Calculated properties

We ran DFT-HSE06 on the hydrogen–fluorine complex (H_i–F_i) in monoclinic HfO2 (charge -1, spin 1/2, about C1 symmetry, nucleus: Hf with 7 O at 2.05 to 2.22 Å, 3.39 Å from the atom with the most spin) (remark: hardly checked against measurements for such a metal; this charge is never the stable one; the orbital term is left out, and may be large; the isotropic part lacks core polarization) and found that its isotropic hyperfine coupling constant of ¹⁷⁷Hf is 18.8 MHz and its axial part (A∥ − A_iso)/2 of the ¹⁷⁷Hf hyperfine tensor is -0.79 MHz.